r2SCAN+rVV10 gives C16H15 (P-1) an avg. Bader vol. (C) of 9.8 Å³ and an avg. Bader vol. (H) of 7.2 Å³. r²SCAN gives orthorhombic BaAg₃ (Pnma) an avg. Bader vol. (Ba) of 28.0 Å³ and an avg. Bader vol. (Ag) of 24.6 Å³. r²SCAN gives tetragonal Y₂MnAlC (P4/mmm) an avg. Bader vol. (Y) of 16.1 Å³, an avg. Bader vol. (Mn) of 17.2 Å³, an avg. Bader vol. (Al) of 32.0 Å³ and an avg. Bader vol. (C) of 15.6 Å³. r²SCAN gives tetragonal AcHg₂Al₂ (P4/nmm) an avg. Bader vol. (Ac) of 26.8 Å³, an avg. Bader vol. (Hg) of 32.3 Å³ and an avg. Bader vol. (Al) of 13.5 Å³.